Computed values

| formula | symmetry | system | method | remark | result |
|---|---|---|---|---|---|
| Sn3In7Pd2 | P3m1, trigonal | - | PBEsol | - | density of states within about 0.4 eV of the Fermi energy 0.456 states/eV per atom |
| Mn9PtFe2 | P4/mmm, tetragonal | +1.5% uniaxial deformation along [100] | LDA | - | density of states within about 0.4 eV of the Fermi energy 1.411 states/eV per atom; E(ε) − E(0) 2.403 meV/atom; σ (uniaxial, tension positive) 4.608 GPa |
| ReMo2TiTe8 | P-6m2, hexagonal | under an applied pressure of 4 GPa | optB88-vdW | - | density of states within about 0.4 eV of the Fermi energy 0.458 states/eV per atom |
| TiWSi4 | Cmme, orthorhombic | - | PBEsol | - | density of states within about 0.4 eV of the Fermi energy 0.332 states/eV per atom |
| V2WNbO8 | P2/m, monoclinic | +2% uniaxial deformation along [100] | revPBE | - | density of states within about 0.4 eV of the Fermi energy 0.476 states/eV per atom; spin polarization P close to the Fermi level 73.42 %; max. atomic spin moment m_s 1.667 Bohr magnetons |
| Ga2InNi6Mn3 | P-3m1, trigonal | - | r2SCAN | - | density of states within about 0.4 eV of the Fermi energy 0.565 states/eV per atom; spin polarization P close to the Fermi level -38.02 %; max. atomic spin moment m_s 3.727 Bohr magnetons |
| Ti2ZrHfGe4Si4 | C2, monoclinic | -1.2% uniaxial deformation along [100] | PBEsol | - | density of states within about 0.4 eV of the Fermi energy 0.332 states/eV per atom; E(ε) − E(0) 2.539 meV/atom; σ (uniaxial, tension positive) -4.121 GPa |
| Al4B2N3As3 | P3m1, trigonal | - | LDA | - | density of states within about 0.4 eV of the Fermi energy 0.184 states/eV per atom |
| W3N8 | Cmmm, orthorhombic | under biaxial strain of +1% in the (100) plane | LDA | - | density of states within about 0.4 eV of the Fermi energy 0.792 states/eV per atom |
| NaO | P63/mmc, hexagonal | - | PBEsol+D3(BJ) | doubtful | density of states within about 0.4 eV of the Fermi energy 1.730 states/eV per atom |
| MoReS3Se | P3m1 | +1.2% biaxial strain in the (0001) plane | PBE+D3(BJ) | - | density of states within about 0.4 eV of the Fermi energy 0.475 states/eV per atom; spin polarization P close to the Fermi level 10.33 %; max. atomic spin moment m_s 0.450 Bohr magnetons; E(ε) − E(0) 2.322 meV/atom; avg. in-plane stress (+ = tension) 1.843 GPa |
| Ni4Pd3Ge4Si | I4mm, tetragonal | under biaxial strain of +1% in the (001) plane | AM05 | - | density of states within about 0.4 eV of the Fermi energy 0.429 states/eV per atom |